According to RPBE, MnNiSi2 (010) (P21) (slab: large) has an adsorption energy of O by RPBE of -0.70 eV.
According to r2SCAN+rVV10, Cu2MgGeTe4 (I-42m) has a formation energy of -0.31 eV per atom.
At the r²SCAN level, SrWN3 (C2/c) shows a bulk modulus of 88 GPa.
At the derived from HSE06, and from the study of doping limits (r2SCAN, against HSE06's band edges) level, Sc2In4O9 (P-3c1) shows a span between the two doping limits of 3.68 eV.